Simulation summary

Mo3Ti2S10 (#8), two-dimensional (2D) nanosheet, layer count 1
functional: rVV10
electron affinity: 6.19 eV

GaTaO4 (C2/m), (001) surface, 12.8 Å film
functional: SOGGA
electron affinity: 3.25 eV

SnPb3S2Se2 (#123), (110)-oriented surface, slab thickness = 11.9 Å
functional: r²SCAN
electron affinity: 3.10 eV

ScGaO3 (C2/c), (001) surface, 5.3 Å film
functional: r²SCAN
electron affinity: 2.94 eV